| Formula | Case | Functional | Remark | Result |
|---|---|---|---|---|
| ruthenium (0001) bearing a complete H adlayer in the fcc positions | C atom (in a molecule with no bond to the surface; bonded to 3 H and C) of intact adsorbed HexSH, adsorbed at an areal density of 0.99/nm² | RPBE ΔSCF on r2SCAN+rVV10 geometries | its lab check passed, but had no case like this; the hole is probably overscreened in this small cell | C 1s binding energy (referenced to the Fermi level, calibrated to one measured line) 284.26 eV |
| bare Pt(111) surface | C atom (in C2H5; bonded to 2 H and C, and to Pt of the surface; one of 2 alike) of reacted AlEt3 (split into C2H5Al (on Pt) and 2 × C2H5 (on Pt)), adsorbed at an areal density of 0.94/nm² | r2SCAN ΔSCF on r2SCAN+rVV10 geometries | its lab check passed, but had no case like this; other products may be lower | C 1s binding energy (referenced to the Fermi level, calibrated to one measured line) 283.25 eV |
| amorphous GaZnO_x (Ga/Zn = 5/1) | O atom (bonded to 3 Ga and 1 Zn; 3.53 Å from the defect) at an O vacancy (charge +2; the missing O was bonded to 2 Ga and 2 Zn; nearest metals Ga at 2.2 Å, Ga at 2.4 Å, Zn at 2.5 Å, Zn at 2.8 Å and Ga at 3.4 Å) | HSE06 on r2SCAN geometries | such values missed their lab check; a learned potential made the glass | ¹⁷O quadrupolar coupling constant C_Q 2.42 MHz |
| hydroxylated m-ZrO₂(1̄11) slab with 4.5 bridge-bonded OH per nm² of surface | surface Zr atom (bonded to 6 O, and to N of the adsorbate; 1.5 Å below the adsorbate-free surface's top heavy atom; one of 2 alike) beside intact adsorbed Sn(NMe2)4, adsorbed at an areal density of 0.75/nm² | PBEsol ΔSCF on r2SCAN+rVV10 geometries | its lab check passed, but had no case like this; its calibration, in a metal, may not carry over; a bond of the surface opens; less sure, as electrons probably drifted into a level that the hole pulls down; less sure for a transition metal in a compound | Zr 3d5/2 core-level binding energy (CLBE, from the surface's pre-adsorption vacuum level, aligned to one measured peak) 185.69 eV |